At the PBE+D3(BJ) level, Tl2O (R-3m) shows a lattice constant a of 3.566 Å, a lattice constant c of 37.61 Å, a density of 10.22 g/cm³, a mean distance to the nearest neighbour of 2.553 Å and a mean spacing of the layers of 6.268 Å. Experiment gives it a = 3.516, c = 37.67 Å (trigonal) and a density of 10.36 g/cm³ (rhombohedral).

At the PBE level, Si3C2Ge (Pm, monoclinic) shows a lattice constant a of 6.028 Å, a lattice constant b of 3.258 Å and a lattice constant c of 8.230 Å.